First-principles data

| formula | space group | system | method | remark | result |
|---|---|---|---|---|---|
| NaBiS<sub>2</sub> | I4<sub>1</sub>/amd | +1% equibiaxial strain in (001) | rVV10 | - | directional harmonic mean hole mass ⟨1/m<sub>h</sub>*⟩⁻¹ 0.154 m_0 |
| HfGeO4 | Cmmm | - | r²SCAN | - | directional harmonic mean hole mass ⟨1/m<sub>h</sub>*⟩⁻¹ 1.720 m_0; Hill shear modulus 123.2 GPa; Hill Young's modulus E<sub>H</sub> 315.3 GPa; isotropic Poisson ratio (VRH) 0.279; longitudinal acoustic velocity (polycrystalline average) 7.106 km/s |
| Bi<sub>2</sub>FeAlO<sub>6</sub> | R3 | - | GGA-PBEsol | doubtful | directional harmonic mean hole mass ⟨1/m<sub>h</sub>*⟩⁻¹ 4.454 m_0 |
| tetragonal PbTiO<sub>3</sub> | - | - | AM05 | doubtful: it relaxed to a cell whose proportions differ from the given one's by over 8% | directional harmonic mean hole mass ⟨1/m<sub>h</sub>*⟩⁻¹ 0.524 m_0 |
| ScAlSi<sub>2</sub>O<sub>7</sub> | C2 | +0.75% equibiaxial strain in (100) | GGA-PBE | doubtful | directional harmonic mean hole mass ⟨1/m<sub>h</sub>*⟩⁻¹ 2.529 m_0 |
| Ga<sub>3</sub>YN<sub>4</sub> | Cm | - | WC | - | directional harmonic mean hole mass ⟨1/m<sub>h</sub>*⟩⁻¹ 1.732 m_0 |
| MgLu<sub>2</sub>O<sub>4</sub> | I4/mmm | - | rSCAN | - | directional harmonic mean hole mass ⟨1/m<sub>h</sub>*⟩⁻¹ 1.355 m_0 |
| Cs<sub>2</sub>ClBr | P4/mmm | -3% equibiaxial strain in (001) | r²SCAN | doubtful | directional harmonic mean hole mass ⟨1/m<sub>h</sub>*⟩⁻¹ 1.233 m_0 |